Calculated properties

Cu₂TeBr₆ in R-3, -2.4% uniaxial strain along [1-100] by HSE06+D3 (remark: without LO-TO splitting) -> highest-frequency Γ mode without LO–TO splitting 198 cm⁻¹
Ti4C5 in I4/m by MACE-MPA-0 (machine-learned potential) (remark: without LO-TO splitting) -> highest-frequency Γ mode without LO–TO splitting 597 cm⁻¹
Sn₂Ge₂S₃Se in Cm, -2% biaxial strain in the (001) plane by GGA-PBEsol -> ΔE vs. the undeformed cell 4.378 meV/atom, average in-plane stress (tensile positive) -1.464 GPa
Ba₃AsBr₃ in Pm-3m by DD-r2SCANH -> computed energy band gap 2.32 eV
Sn₂GeSi in R3m, +3% biaxial strain in the (0001) plane, other dimensions held by r2SCAN meta-GGA -> average nearest-neighbour interatomic distance 2.655 Å, minimum first-shell distance around Si 2.631 Å, maximum distance from Si to its first-shell neighbors 2.682 Å
W₂CuYO₈ in P-1 by r2SCAN meta-GGA (remark: without LO-TO splitting) -> highest-frequency Γ mode without LO–TO splitting 912 cm⁻¹
PtNiMo₂Ti₈ in I4/mmm by DFT-LDA -> near-Fermi-level density of states (DOS, window half-width ≈ 0.4 eV) 1.331 states/eV per atom
NbPO5 in P4/nmm by r2SCAN meta-GGA -> computed energy band gap 3.73 eV
AlIn₂NAs₂ in I-4m2, +1% biaxial strain in the (001) plane by GGA-PBEsol -> cell volume per atom 21.8 A^3/atom
Ag₅NaAu₂ in Cmmm by GGA-PBEsol -> cell volume per atom 17.1 A^3/atom
Zn₂ZrAl in Amm2 by HSE06 hybrid DFT -> computed energy band gap 0.00 eV
HfGe3O8 in C2/m by GGA-PBEsol -> cell volume per atom 10.2 A^3/atom